First-principles data

Task: estimate the RPBE result for a supported Bi_2 cluster on Ru(0001) with a quarter-monolayer (2×2) adlayer of hcp-site O (minimum-energy configuration found, non-reacted with the surface) (remark: the same calculation in r2SCAN+rVV10 missed its lab check).
Answer: Eb/n relative to isolated adatoms (positive = attractive) -0.15 eV, ΔE for detaching one adatom to infinite separation on the surface -0.29 eV and Eb/n relative to isolated gas-phase atoms (positive = bound) 2.86 eV